{"formula": "Mo3W (110)", "sg": "P4/mmm, no. 123", "case": "film thickness 6.7 Å", "xc": "DFT (PBE)", "work function φ [eV]": 4.72}
{"formula": "D03 GaFe3 (110)", "case": "film thickness 8.0 Å", "xc": "PW91", "work function φ [eV]": 4.72}
{"formula": "CuNi", "sg": "P4/mmm", "case": "(110) surface, 3.5 Å film", "xc": "DFT (PBE)", "work function φ [eV]": 4.89}
{"formula": "delafossite copper indium oxide (10-10)", "case": "film thickness 4.8 Å", "xc": "DFT-LDA", "work function φ [eV]": 5.75}
{"formula": "Ti2ZrN3 (10-10)", "sg": "P-3m1, no. 164", "case": "film thickness 8.0 Å", "xc": "WC", "work function φ [eV]": 4.03}
{"formula": "LaNi2P2", "sg": "I4/mmm", "case": "(100) surface, 4.0 Å film", "xc": "r2SCAN meta-GGA", "work function φ [eV]": 3.41}
{"formula": "Ta2HfC3", "case": "(001) surface slab, roughly 10 Å in thickness, a {110} face of the cubic parent, outermost tantalum substituted with aluminum", "xc": "DFT (PBE)", "work function φ [eV]": 5.11}
{"formula": "IrTiSi2 (001)", "sg": "P21/m, no. 11", "case": "film thickness 6.0 Å", "xc": "DFT-LDA", "work function φ [eV]": 4.98}
{"formula": "AlNiRuTi (110)", "sg": "P4mm, no. 99", "case": "film thickness 10.7 Å", "xc": "DFT (PBE)", "work function φ [eV]": 4.61}
{"formula": "RuIn3", "sg": "P42/mnm", "case": "(001) surface, 3.7 Å film", "xc": "DFT (PBE)", "work function φ [eV]": 4.01}
{"formula": "PtIrGeSi (010)", "sg": "P21/m, no. 11", "case": "film thickness 5.4 Å", "xc": "revPBE", "work function φ [eV]": 4.44}
{"formula": "MoW2Nb (010)", "sg": "Cmm2, no. 35", "case": "film thickness 4.5 Å", "xc": "r2SCAN meta-GGA", "work function φ [eV]": 4.54}
{"formula": "GaInSb2 (010)", "sg": "Cm, no. 8", "case": "film thickness 11.4 Å", "xc": "r2SCAN+D3(BJ)-ATM", "work function φ [eV]": 4.32}
{"formula": "Pd3In", "sg": "Pm-3m", "case": "(111) surface, 6.8 Å film", "xc": "DFT-LDA", "work function φ [eV]": 5.07}
{"formula": "1T-titanium diselenide", "case": "free-standing 2D crystal, 5-layer stack", "xc": "r2SCAN+rVV10", "work function φ [eV]": 5.51}
{"formula": "gold (001)", "sg": "I4/mmm, no. 139", "case": "film thickness 8.6 Å", "xc": "DFT (PBEsol)", "work function φ [eV]": 4.97, "observed": "Au (fcc, Fm-3m): work function 5.47 eV (single crystal, (001) face)"}